Relaxed structures from a DFT study of a neutral Sb atom on N's site in clean GaN(10-10)

They can include metastable forms and reference structures, such as a clean host or a free molecule. Learned potentials proposed many of the starting structures, and made any amorphous part.

A slab (Ga80H16N79Sb), relaxed in r2SCAN+rVV10 with the first 48 atoms held:
176
Lattice="12.7076 0 0 0 10.3482 0 0 0 25" pbc="T T F"
H 0 4.658 6
H 3.177 4.658 6
H 6.354 4.658 6
H 9.531 4.658 6
H 0 9.832 6
H 3.177 9.832 6
H 6.354 9.832 6
H 9.531 9.832 6
H 0 2.281 6.529
H 3.177 2.281 6.529
H 6.354 2.281 6.529
H 9.531 2.281 6.529
H 0 7.455 6.529
H 3.177 7.455 6.529
H 6.354 7.455 6.529
H 9.531 7.455 6.529
Ga 0 0 7.483
Ga 3.177 0 7.483
Ga 6.354 0 7.483
Ga 9.531 0 7.483
N 0 1.949 7.483
N 3.177 1.949 7.483
N 6.354 1.949 7.483
N 9.531 1.949 7.483
Ga 0 5.174 7.483
Ga 3.177 5.174 7.483
Ga 6.354 5.174 7.483
Ga 9.531 5.174 7.483
N 0 7.123 7.483
N 3.177 7.123 7.483
N 6.354 7.123 7.483
N 9.531 7.123 7.483
Ga 1.589 2.587 8.4
Ga 4.765 2.587 8.4
Ga 7.942 2.587 8.4
Ga 11.119 2.587 8.4
N 1.589 4.536 8.4
N 4.765 4.536 8.4
N 7.942 4.536 8.4
N 11.119 4.536 8.4
Ga 1.589 7.761 8.4
Ga 4.765 7.761 8.4
Ga 7.942 7.761 8.4
Ga 11.119 7.761 8.4
N 1.589 9.71 8.4
N 4.765 9.71 8.4
N 7.942 9.71 8.4
N 11.119 9.71 8.4
N 1.59 1.931 10.217
N 4.765 1.931 10.217
N 7.941 1.931 10.217
N 11.119 1.932 10.219
Ga 1.591 5.147 10.23
Ga 4.765 5.148 10.231
Ga 7.94 5.147 10.23
Ga 11.119 5.146 10.232
N 1.59 7.104 10.216
N 4.765 7.104 10.216
N 7.941 7.104 10.216
N 11.119 7.104 10.217
Ga 1.589 10.322 10.229
Ga 4.765 10.322 10.229
Ga 7.942 10.322 10.229
Ga 11.119 10.322 10.229
Ga 0.002 2.571 11.146
Ga 3.178 2.571 11.146
Ga 6.353 2.571 11.146
Ga 9.529 2.571 11.146
Ga 0.001 7.745 11.143
Ga 3.177 7.745 11.144
Ga 6.353 7.745 11.144
Ga 9.53 7.745 11.143
N 0.004 4.518 11.159
N 3.179 4.519 11.162
N 6.352 4.519 11.162
N 9.527 4.518 11.159
N 0 9.692 11.154
N 3.177 9.692 11.155
N 6.354 9.692 11.155
N 9.53 9.692 11.154
N 0.005 1.93 12.98
N 3.179 1.93 12.979
N 6.352 1.93 12.979
N 9.526 1.93 12.98
Ga 0.008 5.151 12.992
Ga 3.181 5.153 12.996
Ga 6.349 5.153 12.996
Ga 9.523 5.151 12.992
N 0.002 7.102 12.975
N 3.178 7.103 12.977
N 6.353 7.103 12.977
N 9.529 7.102 12.975
Ga 0.001 10.327 12.986
Ga 3.177 10.327 12.987
Ga 6.354 10.327 12.987
Ga 9.529 10.327 12.986
Ga 1.594 2.572 13.896
Ga 4.765 2.573 13.895
Ga 7.937 2.572 13.896
Ga 11.119 2.571 13.885
N 1.599 4.519 13.919
N 4.765 4.521 13.927
N 7.932 4.519 13.919
N 11.119 4.516 13.889
Ga 1.589 7.745 13.887
Ga 4.765 7.747 13.888
Ga 7.942 7.745 13.887
Ga 11.119 7.747 13.882
N 1.589 9.692 13.901
N 4.765 9.693 13.9
N 7.942 9.692 13.901
N 11.119 9.692 13.897
N 1.599 1.933 15.739
N 4.765 1.929 15.733
N 7.932 1.933 15.739
N 11.119 1.923 15.724
Ga 11.119 5.144 15.731
N 1.591 7.094 15.727
N 4.765 7.101 15.729
N 7.94 7.094 15.727
N 11.119 7.1 15.721
Ga 1.588 10.324 15.749
Ga 4.765 10.321 15.747
Ga 7.943 10.324 15.749
Ga 11.119 10.316 15.747
Ga 1.6 5.139 15.774
Ga 4.765 5.149 15.78
Ga 7.931 5.139 15.774
Ga -0.001 2.584 16.602
Ga 3.193 2.581 16.636
Ga 6.337 2.581 16.636
Ga 9.531 2.584 16.603
N 9.538 4.521 16.636
N 12.701 4.521 16.636
Ga 0 7.76 16.596
Ga 3.175 7.764 16.598
Ga 6.356 7.764 16.598
Ga 9.531 7.76 16.596
N 0.001 9.695 16.647
N 3.177 9.697 16.643
N 6.354 9.697 16.643
N 9.53 9.695 16.647
N 3.196 4.525 16.721
N 6.335 4.525 16.721
N 3.185 1.892 18.499
N 6.346 1.892 18.499
N 9.537 1.895 18.49
N 12.701 1.895 18.49
N 3.165 7.095 18.481
N 6.365 7.095 18.481
N 9.537 7.078 18.487
N 12.702 7.078 18.487
Ga 3.119 5.146 18.644
Ga 6.411 5.146 18.644
Ga 9.563 5.131 18.555
Ga 12.675 5.131 18.555
Ga 3.168 10.293 18.566
Ga 6.363 10.293 18.566
Ga 9.536 10.306 18.577
Ga 12.702 10.306 18.577
Ga 1.586 2.705 19.13
Ga 7.945 2.705 19.13
Ga 11.119 2.719 19.133
Ga 1.576 7.902 19.129
Ga 4.765 7.889 19.147
Ga 7.955 7.902 19.129
Ga 11.119 7.897 19.13
Ga 4.765 2.534 19.373
N 1.516 4.493 19.363
N 8.014 4.493 19.363
N 11.119 4.509 19.386
N 1.583 9.692 19.382
N 4.765 9.691 19.371
N 7.948 9.692 19.382
N 11.119 9.686 19.384
Sb 4.765 4.687 20.661

A slab (Ga80H16N79Sb), relaxed in r2SCAN+rVV10 with the first 48 atoms held:
176
Lattice="12.7076 0 0 0 10.3482 0 0 0 25" pbc="T T F"
H 0 4.658 6
H 3.177 4.658 6
H 6.354 4.658 6
H 9.531 4.658 6
H 0 9.832 6
H 3.177 9.832 6
H 6.354 9.832 6
H 9.531 9.832 6
H 0 2.281 6.529
H 3.177 2.281 6.529
H 6.354 2.281 6.529
H 9.531 2.281 6.529
H 0 7.455 6.529
H 3.177 7.455 6.529
H 6.354 7.455 6.529
H 9.531 7.455 6.529
Ga 0 0 7.483
Ga 3.177 0 7.483
Ga 6.354 0 7.483
Ga 9.531 0 7.483
N 0 1.949 7.483
N 3.177 1.949 7.483
N 6.354 1.949 7.483
N 9.531 1.949 7.483
Ga 0 5.174 7.483
Ga 3.177 5.174 7.483
Ga 6.354 5.174 7.483
Ga 9.531 5.174 7.483
N 0 7.123 7.483
N 3.177 7.123 7.483
N 6.354 7.123 7.483
N 9.531 7.123 7.483
Ga 1.589 2.587 8.4
Ga 4.765 2.587 8.4
Ga 7.942 2.587 8.4
Ga 11.119 2.587 8.4
N 1.589 4.536 8.4
N 4.765 4.536 8.4
N 7.942 4.536 8.4
N 11.119 4.536 8.4
Ga 1.589 7.761 8.4
Ga 4.765 7.761 8.4
Ga 7.942 7.761 8.4
Ga 11.119 7.761 8.4
N 1.589 9.71 8.4
N 4.765 9.71 8.4
N 7.942 9.71 8.4
N 11.119 9.71 8.4
N 1.588 1.931 10.22
N 4.765 1.931 10.22
N 7.944 1.93 10.219
N 11.118 1.93 10.219
Ga 1.588 5.148 10.228
Ga 4.765 5.148 10.228
Ga 7.943 5.148 10.228
Ga 11.119 5.148 10.228
N 1.589 7.105 10.217
N 4.765 7.105 10.217
N 7.942 7.105 10.216
N 11.12 7.105 10.216
Ga 1.589 10.322 10.231
Ga 4.765 10.322 10.231
Ga 7.942 10.322 10.231
Ga 11.119 10.322 10.231
Ga 3.177 2.572 11.146
Ga 6.357 2.571 11.145
Ga 12.705 2.571 11.145
N 9.531 4.516 11.15
Ga 0 7.746 11.143
Ga 3.177 7.747 11.144
Ga 6.354 7.746 11.143
Ga 9.531 7.747 11.142
Ga 9.531 2.57 11.154
N 0 4.517 11.153
N 3.177 4.518 11.155
N 6.354 4.517 11.153
N 0.002 9.693 11.16
N 3.177 9.695 11.162
N 6.352 9.693 11.16
N 9.531 9.694 11.158
N 3.177 1.933 12.989
N 6.358 1.926 12.981
N 9.531 1.93 12.992
N 12.703 1.926 12.981
Ga 3.177 5.155 12.985
Ga 6.359 5.154 12.983
Ga 9.531 5.15 12.98
Ga 12.703 5.154 12.983
N 0.001 7.105 12.976
N 3.177 7.105 12.977
N 6.353 7.105 12.976
N 9.531 7.102 12.97
Ga 0 10.322 12.996
Ga 3.177 10.327 12.997
Ga 6.354 10.322 12.996
Ga 9.531 10.327 12.993
Ga 1.573 2.576 13.878
Ga 4.781 2.576 13.878
Ga 7.94 2.57 13.911
Ga 11.121 2.57 13.911
N 1.587 4.519 13.897
N 4.767 4.519 13.897
N 7.945 4.515 13.891
N 11.117 4.515 13.891
Ga 1.588 7.75 13.888
Ga 4.765 7.75 13.888
Ga 7.946 7.748 13.885
Ga 11.116 7.748 13.885
N 1.592 9.697 13.918
N 4.762 9.697 13.918
N 7.943 9.694 13.907
N 11.119 9.693 13.907
N 1.582 1.916 15.747
N 4.772 1.916 15.747
Ga 7.951 5.137 15.738
Ga 11.111 5.137 15.738
Ga 1.567 5.159 15.741
Ga 4.787 5.159 15.741
N 1.588 7.111 15.729
N 4.766 7.111 15.729
N 7.945 7.095 15.716
N 11.116 7.095 15.716
N 7.925 1.927 15.754
N 11.137 1.927 15.754
Ga 1.587 10.305 15.778
Ga 4.766 10.305 15.778
Ga 7.944 10.321 15.762
Ga 11.118 10.321 15.762
Ga 3.177 2.654 16.425
Ga 9.531 2.579 16.613
N 3.177 4.52 16.617
N 6.362 4.508 16.619
N 9.531 4.517 16.647
N 12.699 4.508 16.619
Ga 3.177 7.764 16.622
Ga 6.368 7.768 16.602
Ga 9.531 7.752 16.603
Ga 12.694 7.768 16.602
Ga 0.018 2.577 16.687
Ga 6.336 2.577 16.687
N 3.177 9.724 16.705
N 6.359 9.704 16.665
N 9.531 9.688 16.656
N 12.702 9.704 16.665
N 9.531 1.883 18.497
Ga 6.383 5.107 18.519
Ga 12.678 5.107 18.519
N 3.177 7.01 18.46
N 6.404 7.039 18.454
N 12.658 7.039 18.454
N 9.531 7.068 18.493
N 0.037 1.912 18.57
N 6.317 1.912 18.57
Ga 3.177 5.06 18.566
Ga 9.531 5.122 18.583
Ga 0.006 10.303 18.617
Ga 6.348 10.303 18.617
Ga 9.531 10.291 18.59
Ga 3.177 10.212 18.691
Ga 7.948 2.694 19.142
Ga 11.113 2.694 19.142
Ga 1.566 7.755 19.112
Ga 4.787 7.755 19.112
Ga 7.947 7.889 19.133
Ga 11.114 7.889 19.133
N 1.557 4.546 19.314
N 4.797 4.546 19.314
N 7.946 4.489 19.369
N 11.115 4.489 19.369
N 1.55 9.537 19.356
N 4.804 9.537 19.356
N 7.946 9.678 19.395
N 11.116 9.678 19.395
Ga 1.473 2.759 19.648
Ga 4.881 2.759 19.648
Sb 3.177 1.384 20.935

A slab (Ga80H16N79Sb), relaxed in r2SCAN+rVV10 with the first 48 atoms held:
176
Lattice="12.7076 0 0 0 10.3482 0 0 0 25" pbc="T T F"
H 0 4.658 6
H 3.177 4.658 6
H 6.354 4.658 6
H 9.531 4.658 6
H 0 9.832 6
H 3.177 9.832 6
H 6.354 9.832 6
H 9.531 9.832 6
H 0 2.281 6.529
H 3.177 2.281 6.529
H 6.354 2.281 6.529
H 9.531 2.281 6.529
H 0 7.455 6.529
H 3.177 7.455 6.529
H 6.354 7.455 6.529
H 9.531 7.455 6.529
Ga 0 0 7.483
Ga 3.177 0 7.483
Ga 6.354 0 7.483
Ga 9.531 0 7.483
N 0 1.949 7.483
N 3.177 1.949 7.483
N 6.354 1.949 7.483
N 9.531 1.949 7.483
Ga 0 5.174 7.483
Ga 3.177 5.174 7.483
Ga 6.354 5.174 7.483
Ga 9.531 5.174 7.483
N 0 7.123 7.483
N 3.177 7.123 7.483
N 6.354 7.123 7.483
N 9.531 7.123 7.483
Ga 1.589 2.587 8.4
Ga 4.765 2.587 8.4
Ga 7.942 2.587 8.4
Ga 11.119 2.587 8.4
N 1.589 4.536 8.4
N 4.765 4.536 8.4
N 7.942 4.536 8.4
N 11.119 4.536 8.4
Ga 1.589 7.761 8.4
Ga 4.765 7.761 8.4
Ga 7.942 7.761 8.4
Ga 11.119 7.761 8.4
N 1.589 9.71 8.4
N 4.765 9.71 8.4
N 7.942 9.71 8.4
N 11.119 9.71 8.4
N 1.59 1.931 10.221
N 4.763 1.931 10.221
N 7.945 1.929 10.218
N 11.117 1.929 10.218
Ga 1.589 5.147 10.229
Ga 4.764 5.147 10.229
Ga 7.952 5.15 10.22
Ga 11.11 5.15 10.22
N 1.587 7.106 10.22
N 4.767 7.106 10.22
N 7.946 7.107 10.218
N 11.115 7.107 10.218
Ga 1.589 10.322 10.232
Ga 4.765 10.322 10.232
Ga 7.945 10.322 10.231
Ga 11.117 10.322 10.231
Ga 6.356 2.567 11.147
Ga 12.706 2.567 11.147
N 6.367 4.513 11.127
N 12.694 4.513 11.127
Ga 3.177 7.743 11.15
Ga 6.358 7.75 11.143
Ga 12.703 7.75 11.143
Ga 3.177 2.576 11.154
Ga 9.531 2.57 11.151
N 3.177 4.522 11.163
N 9.531 4.519 11.161
Ga 9.531 7.748 11.154
N 3.177 9.693 11.162
N 6.356 9.696 11.16
N 9.531 9.694 11.166
N 12.706 9.696 11.16
Ga 6.394 5.15 12.941
Ga 12.667 5.15 12.941
N 3.177 1.942 12.994
N 6.359 1.932 12.983
N 9.531 1.93 12.987
N 12.703 1.931 12.983
Ga 3.177 5.144 13.006
Ga 9.531 5.154 12.995
N 3.177 7.095 12.989
N 6.364 7.101 12.976
N 9.531 7.106 12.99
N 12.697 7.101 12.976
Ga 3.177 10.339 12.993
Ga 6.36 10.332 12.994
Ga 9.531 10.326 13.002
Ga 12.702 10.332 12.994
N 1.535 4.51 13.845
N 4.819 4.51 13.845
Ga 1.583 2.555 13.92
Ga 4.771 2.555 13.92
Ga 7.944 2.572 13.905
Ga 11.117 2.572 13.905
N 7.95 4.522 13.919
N 11.112 4.522 13.919
Ga 7.943 7.747 13.908
Ga 11.119 7.747 13.908
Ga 1.583 7.765 13.871
Ga 4.771 7.765 13.871
N 1.589 9.692 13.893
N 4.765 9.692 13.893
N 7.94 9.693 13.921
N 11.121 9.693 13.921
Ga 1.318 5.246 15.619
Ga 5.035 5.246 15.619
N 1.544 1.806 15.729
N 4.81 1.806 15.729
N 7.943 1.927 15.747
N 11.119 1.927 15.747
N 1.533 7.19 15.728
N 4.821 7.189 15.729
Ga 7.992 5.143 15.781
Ga 11.069 5.143 15.781
N 7.952 7.1 15.754
N 11.11 7.1 15.754
Ga 1.562 10.213 15.77
Ga 4.792 10.213 15.77
Ga 7.946 10.325 15.772
Ga 11.115 10.325 15.772
Ga 0.01 2.58 16.629
Ga 6.344 2.58 16.629
Ga 9.531 2.579 16.63
Ga 9.531 7.773 16.633
Ga 3.177 2.192 16.671
N 6.446 4.521 16.711
N 9.531 4.51 16.698
N 12.616 4.521 16.711
Ga 3.177 7.678 16.682
Ga 6.389 7.773 16.669
Ga 12.673 7.773 16.669
N 3.177 9.647 16.729
N 6.383 9.694 16.71
N 9.531 9.705 16.678
N 12.678 9.694 16.71
Sb 3.177 4.59 16.969
N 0.012 1.94 18.526
N 6.342 1.94 18.526
N 9.531 1.91 18.524
N 9.531 7.086 18.526
Ga 9.531 5.139 18.619
N 0.011 7.071 18.563
N 6.343 7.071 18.563
Ga 6.366 10.342 18.62
Ga 9.531 10.314 18.61
Ga 12.696 10.342 18.62
N 3.177 1.819 18.673
Ga 0.022 5.123 18.69
Ga 6.332 5.123 18.691
Ga 3.177 10.252 18.728
N 3.177 7.118 18.851
Ga 1.599 2.718 19.245
Ga 4.755 2.718 19.246
Ga 7.945 2.738 19.165
Ga 11.117 2.738 19.165
Ga 7.946 7.901 19.176
Ga 11.116 7.901 19.176
Ga 1.543 7.94 19.28
Ga 4.811 7.94 19.28
N 7.954 4.524 19.436
N 11.107 4.524 19.436
Ga 3.177 5.227 19.387
N 7.947 9.694 19.412
N 11.115 9.694 19.412
N 1.542 9.728 19.48
N 4.812 9.728 19.48
N 1.483 4.47 19.778
N 4.871 4.47 19.778

A slab (Ga80H16N79Sb), relaxed in r2SCAN+rVV10 with the first 48 atoms held:
176
Lattice="12.7076 0 0 0 10.3482 0 0 0 25" pbc="T T F"
H 0 4.658 6
H 3.177 4.658 6
H 6.354 4.658 6
H 9.531 4.658 6
H 0 9.832 6
H 3.177 9.832 6
H 6.354 9.832 6
H 9.531 9.832 6
H 0 2.281 6.529
H 3.177 2.281 6.529
H 6.354 2.281 6.529
H 9.531 2.281 6.529
H 0 7.455 6.529
H 3.177 7.455 6.529
H 6.354 7.455 6.529
H 9.531 7.455 6.529
Ga 0 0 7.483
Ga 3.177 0 7.483
Ga 6.354 0 7.483
Ga 9.531 0 7.483
N 0 1.949 7.483
N 3.177 1.949 7.483
N 6.354 1.949 7.483
N 9.531 1.949 7.483
Ga 0 5.174 7.483
Ga 3.177 5.174 7.483
Ga 6.354 5.174 7.483
Ga 9.531 5.174 7.483
N 0 7.123 7.483
N 3.177 7.123 7.483
N 6.354 7.123 7.483
N 9.531 7.123 7.483
Ga 1.589 2.587 8.4
Ga 4.765 2.587 8.4
Ga 7.942 2.587 8.4
Ga 11.119 2.587 8.4
N 1.589 4.536 8.4
N 4.765 4.536 8.4
N 7.942 4.536 8.4
N 11.119 4.536 8.4
Ga 1.589 7.761 8.4
Ga 4.765 7.761 8.4
Ga 7.942 7.761 8.4
Ga 11.119 7.761 8.4
N 1.589 9.71 8.4
N 4.765 9.71 8.4
N 7.942 9.71 8.4
N 11.119 9.71 8.4
N 1.559 1.922 10.197
N 4.765 1.93 10.21
N 7.972 1.922 10.197
N 11.119 1.932 10.224
Ga 4.765 5.148 10.233
Ga 11.119 5.146 10.235
Ga 1.58 5.152 10.229
Ga 7.951 5.152 10.229
N 1.583 7.107 10.218
N 4.765 7.105 10.223
N 7.948 7.107 10.218
N 11.119 7.105 10.221
Ga 1.583 10.315 10.234
Ga 4.765 10.318 10.234
Ga 7.948 10.315 10.235
Ga 11.119 10.321 10.238
Ga 3.141 2.566 11.09
Ga 6.39 2.566 11.09
Ga 3.172 7.75 11.146
Ga 6.359 7.75 11.146
Ga 9.536 2.568 11.162
Ga 12.702 2.568 11.162
N -0.001 4.519 11.171
N 3.169 4.514 11.151
N 6.362 4.514 11.151
N 9.532 4.519 11.171
Ga 9.534 7.745 11.158
Ga 12.704 7.745 11.158
N 3.174 9.693 11.163
N 6.357 9.693 11.162
N 9.532 9.693 11.176
N 12.706 9.693 11.176
N 3.131 1.924 12.902
N 6.4 1.924 12.902
N 9.532 1.932 13
N 12.706 1.932 13
Ga 9.535 5.148 13.009
Ga 12.704 5.148 13.009
Ga 3.137 5.166 12.98
Ga 6.394 5.166 12.98
N 3.14 7.097 12.975
N 6.391 7.097 12.975
N 9.533 7.104 12.994
N 12.705 7.104 12.994
Ga 0.001 10.331 13.015
Ga 3.191 10.311 13.01
Ga 6.34 10.311 13.01
Ga 9.53 10.331 13.015
Ga 4.765 2.705 13.585
Ga 1.592 2.556 13.933
Ga 7.939 2.556 13.934
Ga 11.119 2.569 13.922
N 1.583 4.504 13.934
N 7.947 4.504 13.934
N 11.119 4.52 13.938
N 4.765 4.619 13.869
Ga 4.765 7.628 13.873
Ga 11.119 7.746 13.914
Ga 1.579 7.763 13.913
Ga 7.952 7.763 13.913
N 4.765 9.555 13.87
N 1.594 9.711 13.943
N 7.937 9.711 13.943
N 11.119 9.693 13.935
N 1.545 7.091 15.74
N 7.986 7.091 15.74
N 1.484 1.92 15.796
Sb 4.766 1.856 15.826
N 8.047 1.92 15.796
N 11.119 1.914 15.761
Ga 4.765 5.072 15.81
Ga 1.537 5.161 15.771
Ga 7.994 5.161 15.771
Ga 11.119 5.151 15.79
N 4.765 7.061 15.777
N 11.119 7.104 15.76
Ga 4.765 9.82 15.809
Ga 1.595 10.3 15.816
Ga 7.936 10.3 15.816
Ga 11.119 10.313 15.792
Ga 9.542 7.771 16.649
Ga 12.697 7.771 16.649
Ga 9.594 2.582 16.683
Ga 12.644 2.582 16.683
N 9.549 4.518 16.713
N 12.689 4.518 16.713
Ga 3.127 7.615 16.696
Ga 6.404 7.615 16.696
N 9.54 9.7 16.713
N 12.699 9.7 16.713
N 3.102 4.646 16.765
N 6.429 4.647 16.765
N 3.107 9.535 16.753
N 6.424 9.535 16.753
Ga 2.841 2.743 16.894
Ga 6.691 2.743 16.894
N 0 7.08 18.537
N 9.531 7.08 18.537
N 9.547 1.909 18.591
N 12.691 1.909 18.591
Ga 9.536 5.14 18.636
Ga 12.703 5.14 18.635
N 3.176 7.071 18.628
N 6.355 7.071 18.628
Ga 3.15 10.297 18.646
Ga 6.381 10.297 18.646
N 3.081 1.903 18.72
N 6.45 1.903 18.72
Ga 3.167 5.144 18.728
Ga 6.364 5.144 18.728
Ga 9.539 10.307 18.65
Ga 12.7 10.307 18.65
Ga 4.765 2.674 19.181
Ga 11.119 2.735 19.232
Ga 1.574 7.902 19.21
Ga 4.765 7.926 19.207
Ga 7.957 7.901 19.21
Ga 11.119 7.892 19.182
Ga 1.518 2.718 19.382
Ga 8.013 2.718 19.383
N 4.765 4.467 19.438
N 4.765 9.721 19.424
N 1.558 4.528 19.489
N 7.973 4.528 19.489
N 11.119 4.531 19.452
N 1.569 9.688 19.472
N 7.962 9.688 19.472
N 11.119 9.679 19.453

A slab (Ga80H16N79Sb), relaxed in r2SCAN+rVV10 with the first 48 atoms held:
176
Lattice="12.7076 0 0 0 10.3482 0 0 0 25" pbc="T T F"
H 0 4.658 6
H 3.177 4.658 6
H 6.354 4.658 6
H 9.531 4.658 6
H 0 9.832 6
H 3.177 9.832 6
H 6.354 9.832 6
H 9.531 9.832 6
H 0 2.281 6.529
H 3.177 2.281 6.529
H 6.354 2.281 6.529
H 9.531 2.281 6.529
H 0 7.455 6.529
H 3.177 7.455 6.529
H 6.354 7.455 6.529
H 9.531 7.455 6.529
Ga 0 0 7.483
Ga 3.177 0 7.483
Ga 6.354 0 7.483
Ga 9.531 0 7.483
N 0 1.949 7.483
N 3.177 1.949 7.483
N 6.354 1.949 7.483
N 9.531 1.949 7.483
Ga 0 5.174 7.483
Ga 3.177 5.174 7.483
Ga 6.354 5.174 7.483
Ga 9.531 5.174 7.483
N 0 7.123 7.483
N 3.177 7.123 7.483
N 6.354 7.123 7.483
N 9.531 7.123 7.483
Ga 1.589 2.587 8.4
Ga 4.765 2.587 8.4
Ga 7.942 2.587 8.4
Ga 11.119 2.587 8.4
N 1.589 4.536 8.4
N 4.765 4.536 8.4
N 7.942 4.536 8.4
N 11.119 4.536 8.4
Ga 1.589 7.761 8.4
Ga 4.765 7.761 8.4
Ga 7.942 7.761 8.4
Ga 11.119 7.761 8.4
N 1.589 9.71 8.4
N 4.765 9.71 8.4
N 7.942 9.71 8.4
N 11.119 9.71 8.4
N 1.545 1.918 10.169
N 4.809 1.918 10.169
N 7.945 1.934 10.229
N 11.116 1.934 10.229
Ga 7.947 5.142 10.24
Ga 11.114 5.142 10.24
Ga 1.547 5.166 10.226
Ga 4.807 5.166 10.226
N 1.549 7.098 10.215
N 4.805 7.098 10.215
N 7.946 7.105 10.225
N 11.116 7.105 10.225
Ga 1.602 10.297 10.248
Ga 4.752 10.297 10.248
Ga 7.942 10.325 10.241
Ga 11.119 10.325 10.241
Ga 3.177 2.707 10.862
N 3.177 4.625 11.127
Ga 3.177 7.619 11.128
N 3.177 9.543 11.119
Ga 6.36 2.555 11.19
Ga 9.531 2.566 11.168
Ga 12.701 2.555 11.19
N 6.362 4.504 11.188
N 9.531 4.519 11.188
N 12.699 4.504 11.188
Ga 9.531 7.743 11.165
Ga 6.368 7.759 11.167
Ga 12.693 7.759 11.167
N 0.001 9.709 11.193
N 6.353 9.709 11.193
N 9.531 9.692 11.181
N 6.471 1.922 13.043
N 9.531 1.915 13.004
N 12.59 1.922 13.043
Ga 3.177 5.083 13.048
Ga 6.407 5.166 13.013
Ga 9.531 5.159 13.027
Ga 12.654 5.166 13.013
N 3.177 7.069 13.028
N 6.398 7.095 12.992
N 9.531 7.107 13.009
N 12.664 7.095 12.992
Ga 3.177 9.821 13.04
Ga 0 10.31 13.049
Ga 6.354 10.31 13.049
Ga 9.531 10.317 13.024
Sb 3.177 1.853 13.072
Ga 7.955 7.752 13.942
Ga 11.106 7.752 13.942
Ga 8.015 2.568 13.966
Ga 11.047 2.568 13.966
N 7.964 4.515 13.97
N 11.098 4.515 13.97
N 1.514 4.626 14.008
N 4.84 4.626 14.008
Ga 1.535 7.618 13.974
Ga 4.819 7.618 13.974
N 1.515 9.542 14.003
N 4.839 9.542 14.003
N 7.954 9.692 13.966
N 11.107 9.692 13.966
Ga 1.256 2.711 14.158
Ga 5.098 2.711 14.158
N 7.961 1.927 15.822
N 11.1 1.927 15.822
Ga 7.949 5.144 15.824
Ga 11.113 5.144 15.824
N 1.582 7.091 15.845
N 4.772 7.091 15.845
N 7.944 7.1 15.788
N 11.118 7.1 15.788
Ga 1.569 10.303 15.813
Ga 4.785 10.303 15.813
Ga 7.95 10.315 15.822
Ga 11.111 10.315 15.822
N 1.506 1.922 15.927
N 4.848 1.922 15.927
Ga 1.573 5.157 15.883
Ga 4.781 5.157 15.883
Ga 3.177 2.57 16.683
Ga 9.531 2.589 16.722
N 3.177 4.507 16.732
N 9.531 4.525 16.743
Ga 3.177 7.777 16.683
Ga 6.369 7.768 16.691
Ga 9.531 7.761 16.675
Ga 12.693 7.768 16.691
N 3.177 9.715 16.714
N 6.37 9.7 16.745
N 9.531 9.697 16.74
N 12.692 9.7 16.745
Ga 6.418 2.58 16.789
Ga 12.644 2.58 16.789
N 6.379 4.519 16.76
N 12.683 4.519 16.76
N 3.177 1.906 18.595
N 9.531 1.91 18.619
N 3.177 7.078 18.575
N 6.361 7.08 18.585
N 9.531 7.08 18.568
N 12.701 7.08 18.585
N 6.381 1.903 18.667
N 12.681 1.903 18.667
Ga 3.177 5.131 18.666
Ga 6.364 5.138 18.686
Ga 9.531 5.139 18.669
Ga 12.697 5.138 18.686
Ga 3.177 10.311 18.654
Ga 6.363 10.304 18.681
Ga 9.531 10.307 18.675
Ga 12.699 10.304 18.681
Ga 1.59 2.72 19.235
Ga 4.764 2.72 19.235
Ga 1.588 7.894 19.211
Ga 4.766 7.894 19.211
Ga 7.948 7.895 19.222
Ga 11.113 7.895 19.222
Ga 7.959 2.732 19.295
Ga 11.103 2.731 19.295
N 1.587 4.516 19.464
N 4.767 4.516 19.464
N 7.952 4.53 19.496
N 11.11 4.53 19.496
N 1.591 9.686 19.454
N 4.763 9.686 19.454
N 7.948 9.683 19.482
N 11.113 9.683 19.482
